Computed values

reaction Rh(CH2CHCH2)3* + O* → Rh(CH2CHCH2)2* + CH2CH(CH2)O* on the Rh(100) surface by rev-vdW-DF2 (remark: this method puts whole depositions too far uphill; a bond is so stretched that an adsorbate may be little more than its pieces) -> energy of reaction with all species adsorbed separately -0.12 eV
θ-alumina (C2/m, No. 12), gallium–vacancy complex (Ga_Al–v_O), charge +1, spin 1/2, on the Al site with 4 O at a mean 1.77 Å and the O site with 3 Al at a mean 1.83 Å, about Cs symmetry, nucleus: O with 1 Ga at 1.87 Å and 3 Al at 1.92 to 1.97 Å, 1.87 Å from the atom with the most spin by HSE06 (remark: this charge is never the stable one) -> isotropic part of the ¹⁷O hyperfine tensor -20.7 MHz, ¹⁷O anisotropic hfi parameter (A∥ − a)/2 -6.13 MHz, quadrupolar coupling constant χ of oxygen-17 -2.84 MHz, asymmetry parameter of the electric-field-gradient (EFG) tensor 0.09, atomic spin population (Voronoi partitioning) 0.034 electrons, s contribution to the site's PAW-sphere spin magnetisation 0.003 electrons
bare Ir(111) slab, surface Ir atom (bonded to 9 Ir, and to N of the adsorbate; 0.2 Å above the adsorbate-free surface's top heavy atom) beside reacted Co(CO)3(NO) (split into C2CoNO3 (on Ir) and CO (on Ir)), at a coverage of 0.98/nm² by r2SCAN ΔSCF on r2SCAN+rVV10 geometries (remark: its lab check passed, but had no case like this; other products may be lower) -> Ir 4f7/2 core-level binding energy relative to EF (calibrated against one experimental peak) 60.86 eV, ΔEB(Ir 4f7/2) relative to the substrate line 0.06 eV, initial-state Ir 4f7/2 chemical shift referenced to the substrate signal -0.09 eV, final-state (screening) contribution to the Ir 4f7/2 binding energy shift from the substrate line 0.15 eV
gas-phase protolysis Ta((CH3)3CN)(N(CH3)2)3 + N2H4 → Ta((CH3)3CN)(N(CH3)2)2(NH2NH) + HN(CH3)2 by r2SCAN-D4//ωB97X-D3(BJ) (remark: the same calculation in ωB97M-V missed its lab check on activation energies) -> enthalpy barrier at 298 K with respect to the free reactants on the singlet potential energy surface -3.7 kJ/mol